DFT results

* LiScPb2O6 (space group No. 146), neutral vacancy on the Li sublattice (VLi), 40-atom cell, from the pure elements: DFT (r2SCAN) E_form 5.8 eV
* HfTiSi2O8 (space group No. 21), neutral vacancy on the O sublattice (VO) (site 2 of 3), 48-atom cell, from the pure elements: r2SCAN+D3(BJ)-ATM (remark: doubtful: the cell isn't fully relaxed) E_form 6.1 eV
* ruthenium(III) bromide (RuBr3) (space group No. 193), neutral Cu interstitial defect (Cu_i), 24-atom cell, Ru-rich: DFT (r2SCAN) (remark: doubtful: it includes the strain energy of another functional's geometry) E_form 0.1 eV
* SnSi3 (space group Pm), neutral Sn vacancy (site 1 of 3), 24-atom cell, Si-rich: SevenNet-l3i5 (machine-learned potential) E_form 0.8 eV
* Ti7CN6 (space group No. 12), neutral vacancy on the N sublattice (VN) (site 2 of 3), 42-atom cell, from the pure elements: hybrid DFT (HSE06) (remark: doubtful: it includes the strain energy of another functional's geometry) E_form 2.6 eV
* Ga2Al2NP3 (space group No. 1), neutral vacancy on the Al sublattice (VAl) (next to 2 N), 32-atom cell, from the pure elements: DFT (PBEsol) E_form 4.0 eV
* Rh2Cd5 (space group No. 55), neutral vacancy on the Cd sublattice (VCd) (site 3 of 3), 28-atom cell, Rh-rich: hybrid DFT (HSE06) (remark: doubtful: it includes the strain energy of another functional's geometry) E_form 0.7 eV
* YZnIn6 (space group No. 123), neutral Zn-on-Y antisite defect (ZnY), 32-atom cell, from the pure elements: hybrid DFT (HSE06) (remark: doubtful: it includes the strain energy of another functional's geometry) E_form 2.3 eV
* Pd3Ag2Al (space group C2/m), neutral Ag vacancy (site 2 of 3), 36-atom cell, from the pure elements: hybrid DFT (HSE06) (remark: doubtful: it includes the strain energy of another functional's geometry) E_form 0.3 eV
* InGa3NAs3 (space group Pm), neutral Ga vacancy (next to 4 As), 32-atom cell, from the pure elements: r2SCAN+rVV10 (remark: doubtful: it includes the strain energy of another functional's geometry) E_form 2.0 eV
* Sc2AgAl2 (space group No. 127), neutral Al interstitial (Al_i), 30-atom cell, from the pure elements: hybrid DFT (HSE06) (remark: doubtful: it includes the strain energy of another functional's geometry) E_form -0.3 eV
* Ca2Mg3Zn (space group No. 194), neutral vacancy on the Mg sublattice (VMg), 36-atom cell, from the pure elements: DFT (PBEsol) E_form 1.0 eV
* HfTi4S10 (space group No. 164), neutral vacancy on the S sublattice (VS) (site 3 of 5), 45-atom cell, from the pure elements: rVV10 E_form 2.1 eV
* NbW3S2Se6 (space group Imm2), neutral Se-on-W antisite (next to 4 S and 2 Se), 24-atom cell, from the pure elements: r2SCAN+D3(BJ) E_form 4.3 eV
* Ti3Ta4NbC4 (space group P3m1), neutral Ta interstitial, 48-atom cell, from the pure elements: r2SCAN+SOC E_form 4.5 eV
* Nb11W5 (space group No. 221), neutral C interstitial defect (C_i), 32-atom cell, W-rich: PET-OMAD-S (machine-learned potential) E_form -0.3 eV